Cl solute at the Σ13 (320)/[001] symmetrical tilt grain boundary of fcc Cu (substituting on the most open Cu site, one solute atom per 0.69 nm²) was studied in r²SCAN (remark: this method missed its lab check), where its segregation energy relative to a substitutional site in bulk Cu (negative = favorable segregation) equals -0.99 eV.
Within r²SCAN, interfacial In in the Cu(111)/N-TaN(0001) coincidence interface (N-terminated TaN, WC structure type) (substituting on the most open Cu site, one solute atom per 0.66 nm², matched at 4:3 surface cells, rotated by 30°, TaN strained by -0.6% and -0.6%) (remark: not checked against measurements; an idealized interface, with no sites tried inside the TaN) is found to have a segregation energy relative to a substitutional site in bulk Cu (negative = favorable segregation) of 0.01 eV.
Within RPBE, Zn at the Cu(111)/TiN(111) coincidence interface with N-terminated TiN (one solute atom per 0.66 nm², matched at 4:3 surface cells, rotated by 30°, TiN strained by -2.4% and -2.4%) (remark: not checked against measurements; an idealized interface, with no sites tried inside the TiN) is found to have a lowest segregation energy, referenced to a substitutional site in bulk Cu (negative values favour segregation) of -0.01 eV.
Al at the coincidence interface of Cu(111) with Ta-terminated trigonal Ta2N(0001) (one solute atom per 0.72 nm², matched at 13:9 surface cells, rotated by 13.9°, Ta2N strained by -1.2% and -1.2%) was studied in RPBE (remark: not checked against measurements; an idealized interface, with no sites tried inside the Ta2N), where its lowest segregation energy, referenced to a substitutional site in bulk Cu (negative values favour segregation) equals -0.11 eV.
Within r²SCAN, Al-segregated Cu(111)/Ru(0001) coincidence interface (substituting on the most compressed Cu site, one solute atom per 0.72 nm², matched at 13:12 surface cells, rotated by 16.1°, Ru strained by -2.7% and -2.7%) (remark: not checked against measurements; an idealized interface, with no sites tried inside the Ru) is found to have a segregation energy relative to a substitutional site in bulk Cu (negative = favorable segregation) of 0.02 eV.
Within rev-vdW-DF2, Cl at the coincidence interface between Cu(111) and bilayer graphene (one solute atom per 0.66 nm², matched at 12:13 surface cells, rotated by 16.1°, graphene strained by -1.5% and -1.5%) (remark: not checked against measurements; an idealized interface, with no sites tried inside the graphene) is found to have a lowest segregation energy, referenced to a substitutional site in bulk Cu (negative values favour segregation) of -2.07 eV.
Within RPBE, interfacial In in the Cu(111)/SiO2(0001) coincidence interface (crystalline SiO2, α-quartz structure, O-terminated) (one solute atom per 0.66 nm², matched at 4:1 surface cells, rotated by 0°, SiO2 strained by 2.8% and 2.8%) (remark: not checked against measurements; an idealized interface, with no sites tried inside the SiO2) is found to have a lowest segregation energy, referenced to a substitutional site in bulk Cu (negative values favour segregation) of -0.64 eV.
Within r²SCAN, P at the coincidence heterointerface of Cu(111) on Si-terminated 3C-SiC(111) (one solute atom per 0.72 nm², matched at 13:9 surface cells, rotated by 13.9°, SiC strained by -1.4% and -1.4%) (remark: not checked against measurements; an idealized interface, with no sites tried inside the SiC) is found to have a lowest segregation energy, referenced to a substitutional site in bulk Cu (negative values favour segregation) of -0.94 eV.
Pt at the coincidence interface of Cu(111) with β-Si3N4(0001) (most stable interstitial site, one solute atom per 0.50 nm², matched at 9:1 surface cells, rotated by 0°, Si3N4 strained by -0.3% and -0.3%) was studied in r²SCAN (remark: not checked against measurements; an idealized interface, with no sites tried inside the Si3N4), where its segregation energy relative to a substitutional site in bulk Cu (negative = favorable segregation) equals 1.22 eV.